{"compound": "isolated Co adatom on single-layer WSe₂", "method": "transition-state theory on rev-vdW-DF2 with r²SCAN+rVV10's prefactor", "remark": "the same calculation in r2SCAN+rVV10 missed its lab check on barriers; assumes that the spin changes freely along the path", "rate per path of hopping in the easiest direction (25 °C) [s⁻¹]": 2.3e-05, "rate per path of hopping in the easiest direction (100 °C) [s⁻¹]": 0.10, "rate per path of hopping in the easiest direction (250 °C) [s⁻¹]": 1400, "rate per path of hopping in the easiest direction (400 °C) [s⁻¹]": 280000}